First-principles data

(101)-oriented alpha-cristobalite SiO₂ with 4.9 Q3 Si-OH surface sites per nm², band of the antisymmetric deformation of CH3 bonded to O (6 modes per cell) at the reacting site before the step O-Hf(OMe)3* + H2S → O-Hf(OMe)2(SH)* + MeOH (earlier: Hf(OMe)4 monomer binds at O-H and loses OMe as MeOH), 1.6 nm² surface cell by rev-vdW-DF2 (remark: not checked against measurements) -> surface-normal component of the infrared intensity per cell 8.4 km/mol